DFT results

Compound; Symmetry; Case; Method; Result
TaVCN; P31m; -; r2SCAN meta-GGA; density of states within about 0.4 eV of the Fermi level 0.418 states/eV per atom
TaMo2VS8; Pmm2; +4.5% shear deformation between [010] and [100]; DFT-LDA; "density of states within about 0.4 eV of the Fermi level 0.533 states/eV per atom; energy relative to the unstrained cell 1.422 meV/atom; shear stress 0.534 GPa"
AgSbAsF12; P1; -; rVV10; "density of states within about 0.4 eV of the Fermi level 0.244 states/eV per atom; shear modulus (Hill average) 8.39 GPa; Young's modulus (Hill average) 22.03 GPa; highest zone-centre vibration of the computed cell 682.9 cm⁻¹; energy of mixing from AgSb2F12 and AgAs2F12 in the P-1 structure 1.002 meV/atom; Poisson's ratio (Hill average) 0.313"
GaB2N2Sb; P3m1; -; LAK; density of states within about 0.4 eV of the Fermi level 0.139 states/eV per atom
Cu5Ni; C2/m; -; mBEEF; density of states within about 0.4 eV of the Fermi level 0.427 states/eV per atom
Co4Ag3Si4; I-43m; -; r2SCAN meta-GGA; density of states within about 0.4 eV of the Fermi level 0.496 states/eV per atom
Zr3Si; Pm-3n; -; r2SCAN meta-GGA; density of states within about 0.4 eV of the Fermi level 1.149 states/eV per atom
AuCuLa10; I4/mmm; -; r2SCAN meta-GGA; "density of states within about 0.4 eV of the Fermi level 1.362 states/eV per atom; highest zone-centre vibration of the computed cell 104.6 cm⁻¹; energy of mixing from La5Au and La5Cu in the P4/mmm structure 3.307 meV/atom"
Pt2Zr2S2Te5Se; Cm; -; HSE06 hybrid DFT; density of states within about 0.4 eV of the Fermi level 0.185 states/eV per atom
Lu2Ba3O7; I4/mmm; (110) biaxial strain, ε = +2%; r2SCAN+D3(BJ)-ATM; "density of states within about 0.4 eV of the Fermi level 0.940 states/eV per atom; energy relative to the unstrained cell 7.917 meV/atom; mean in-plane stress, positive in tension 3.507 GPa"
Ta9Sn2Pb; C2/m; -3.6% biaxial strain in the (100) plane; r2SCAN meta-GGA; "density of states within about 0.4 eV of the Fermi level 0.900 states/eV per atom; energy relative to the unstrained cell 27.99 meV/atom; mean in-plane stress, positive in tension -3.049 GPa"
ZnCP2; C2/m; -; DFT-LDA; density of states within about 0.4 eV of the Fermi level 0.380 states/eV per atom